First-principles data

| Compound | Space group | Theory | r2SCAN band gap with spin-orbit coupling [eV] |
|---|---|---|---|
| B2O6SrTi | R-3, #148 | r²SCAN with spin–orbit coupling | 3.48 |
| CdCeO8Pa2 | I-4m2, #119 | r²SCAN with spin–orbit coupling | 1.94 |